With DFT-r2SCAN, we obtain for a (001)-oriented ZrTi4 surface (space group I4/m, tetragonal) (8.3 Å film) a mean density of states in a window of roughly ±0.2 eV centred on E_F of 1.868 states/eV per atom.

Calculations on a (010)-oriented Zr2Ti3Si4 surface (space group P2_1/c, monoclinic) (13.5 Å film) with DFT (LDA) yield a mean density of states in a window of roughly ±0.2 eV centred on E_F of 0.765 states/eV per atom.

Calculations on the (100) surface of TaNi4Ga (space group C2/m) (8.5 Å film) with vdW-DF2 yield a mean density of states in a window of roughly ±0.2 eV centred on E_F of 0.661 states/eV per atom.

With DFT-PBEsol, we obtain for a (010)-oriented Hf2WTiO8 surface (space group Cmm2, orthorhombic) (10.1 Å film) a mean density of states in a window of roughly ±0.2 eV centred on E_F of 0.347 states/eV per atom, a spin polarization ratio near the Fermi energy of 57.06 % and a max. atomic spin moment m_s of 0.462 Bohr magnetons.

With DFT-r2SCAN, we obtain for a (001)-oriented Sr4RhPt surface (space group C2/c, monoclinic) (8.3 Å film) a mean density of states in a window of roughly ±0.2 eV centred on E_F of 0.545 states/eV per atom.

Calculations on Co2Al (space group Cmmm, orthorhombic) with DFT-r2SCAN yield a mean density of states in a window of roughly ±0.2 eV centred on E_F of 0.422 states/eV per atom, a spin polarization ratio near the Fermi energy of -11.24 % and a max. atomic spin moment m_s of 2.110 Bohr magnetons.

With WC, we obtain for a (100)-oriented CaFeNiAs2 surface (space group I-4m2, tetragonal) (4.0 Å film) (remark: not the ground state) a mean density of states in a window of roughly ±0.2 eV centred on E_F of 0.609 states/eV per atom, a spin polarization ratio near the Fermi energy of -22.86 % and a max. atomic spin moment m_s of 2.581 Bohr magnetons.

With rev-vdW-DF2, we obtain for a (110)-oriented Ta4Ru surface (space group I4/m, tetragonal) (15.3 Å film) a mean density of states in a window of roughly ±0.2 eV centred on E_F of 0.970 states/eV per atom.